With HSE06 on r2SCAN geometries, we obtain for the 102 O atoms in amorphous In-Ga-Zn-O (In:Ga:Zn = 4:1:1) (defect-free, melt-quenched sample 6) (remark: such values missed their lab check; a learned potential made the glass) a mean absolute ¹⁷O NQCC (C_Q) over all O nuclei of 3.45 MHz, a magnitude of the ¹⁷O quadrupole coupling constant C_Q averaged over the 39 atoms with 3 metal nearest neighbors of 4.80 MHz, a magnitude of the ¹⁷O quadrupole coupling constant C_Q averaged over the 60 atoms with 4 metal nearest neighbors of 2.65 MHz and a magnitude of the ¹⁷O quadrupole coupling constant C_Q averaged over the 3 atoms with 5 metal nearest neighbors of 2.07 MHz.